TiN/HfO2(2.76 nm)/SiO2(0.4 nm) MOS structure whose oxygen and contact planes respectively contain 2 N and 4 Ir
functional: Tsu-Esaki tunnelling with the PBEsol/HSE06 barrier and PBEsol band mass
log10 of the gate leakage J_leak: -7.75 A/cm²

WC/HfO2 (3 nm)/SiO2 (0.5 nm) with 2 Y in the cap plane and 2 Ta in the contact plane
functional: Tsu-Esaki tunnelling with the PBEsol/HSE06 barrier and PBEsol band mass
log10 of the gate leakage J_leak: -10.1 A/cm²

TiC on 1.9 nm HfO2 and 0.7 nm SiO2, oxygen plane with 3 N, contact plane with 4 Al
functional: Tsu-Esaki tunnelling with the PBEsol/HSE06 barrier and PBEsol band mass
log10 of the gate leakage J_leak: -3.14 A/cm²

MoC electrode on a bilayer dielectric of 2.2-nm-thick HfO2 and 0.5-nm-thick SiO2 with 1 carbon and 2 nitrogen atoms in the oxygen plane
functional: Tsu-Esaki tunnelling with the PBEsol/HSE06 barrier and PBEsol band mass
log10 of the gate leakage J_leak: -4.57 A/cm²

HfN-gated HfO2/SiO2 stack (t_HfO2 = 2.83 nm, t_SiO2 = 0.5 nm, Al ×1 in cap plane, C ×2 and N ×1 in O plane)
functional: Tsu-Esaki tunnelling with the PBEsol/HSE06 barrier and PBEsol band mass
log10 of the gate leakage J_leak: -8.05 A/cm²